First-principles data

Task: estimate the r²SCAN+rVV10 result for tetragonal CsAuI3 perovskite (space group I4/mmm).
Answer: calculated Kane energy parameter of the lowest vertical band-to-band transition 3.41 eV

Q: What does r2SCAN meta-GGA give for the cesium bismuth hydride Cs2BiH (space group Pnma, #62)?
A: The calculated Kane energy parameter of the lowest vertical band-to-band transition is 0.00 eV and the calculated absorption onset relative to the band gap is 0.27 eV.